| formula | space group | case | method | remark | result |
|---|---|---|---|---|---|
| ScRh3Ga2 | Cmmm | (010) facet | RPBE | on (010), next to Ga and Rh | activation barrier Ea for O2(ads) dissociation calculated with the RPBE functional 0.16 eV; RPBE transition-state energy for O2 dissociation -0.65 eV; RPBE dissociative adsorption energy of O2 (adjacent fragments) -2.50 eV |
| MgZnTi2O6 | R3 | - | HSE06 | - | calculated lowest direct bandgap 5.04 eV |
| Ni3ZnGa3 | Ia-3d | - | r2SCAN | - | magnetic moment 0.00 μB per atom |
| BaSn2Cl6 | C2/m | (001) facet | HSE06, as a correction to r2SCAN+rVV10 | - | ionisation potential at the HSE06 level 6.40 eV; depth of the HSE06 conduction band edge below the vacuum level at the most stable surface 2.49 eV |